{"formula": "Ba3MoO6", "sg": "C2/m", "case": "(010) surface, thickness t = 6.0 Å", "xc": "HISS", "ionization potential [eV]": 5.60}
{"formula": "FeN4", "sg": "P-1", "case": "(110) surface, thickness t = 3.6 Å", "xc": "HSEsol", "largest atomic spin magnetic moment [Bohr magnetons]": 2.829}
{"formula": "Cr4N", "sg": "Fdd2", "case": "(010) surface, thickness t = 4.6 Å", "xc": "PBEsol", "remark": "doubtful", "surface energy σ [J m⁻²]": 2.79}
{"formula": "Ga2Al3N5", "sg": "I4/mmm", "case": "(001) surface, 10.3 Å film", "xc": "optPBE-vdW", "surface energy σ [J m⁻²]": 1.58}
{"formula": "Fe6CoPt", "sg": "P4/mmm", "xc": "r²SCAN", "average volume per atom [Å³ per atom]": 12.3}
{"formula": "Ga7PAs2Sb4", "sg": "Cm", "case": "sulfur replacing arsenic (site 2 of 2), substituted fraction x = 1/6", "xc": "SOGGA", "calculated occupied-unoccupied gap [eV]": 0.000}
{"formula": "ordered Cr3Sn0.5Si0.5", "sg": "Pm-3", "xc": "r²SCAN", "ρ_calc [g/cm3]": 7.653}
{"formula": "MoIr5Al4", "sg": "P4/mmm", "case": "(101) surface, thickness t = 11.4 Å", "xc": "HSE06", "mean density of states in a window of roughly ±0.2 eV centred on E_F [states/eV per atom]": 0.259}
{"formula": "YLuS3", "sg": "Cmcm", "case": "(110) surface, thickness t = 3.6 Å", "xc": "HSE06", "ionization potential [eV]": 6.00}
{"formula": "Sr3Sc4O9", "sg": "R3", "case": "yttrium replacing strontium (site 3 of 3), substituted fraction x = 1/6", "xc": "HSE06", "calculated largest energy gap near the Fermi level [eV]": 3.770, "calculated occupied-unoccupied gap [eV]": 1.137, "total spin magnetic moment of the cell [Bohr magnetons]": 1, "largest atomic spin magnetic moment [Bohr magnetons]": 0.076}
{"formula": "CuAgZnBr4", "sg": "P222", "xc": "DSH", "calculated energy gap [eV]": 4.14}
{"formula": "PtFeO2", "sg": "R-3m", "case": "(11-20) surface, thickness t = 6.9 Å", "xc": "r²SCAN", "⟨d_NN⟩ [Å]": 1.957, "film thickness measured between the outermost atomic centers [Å]": 5.776, "minimum atomic pair distance r_min [Å]": 1.887}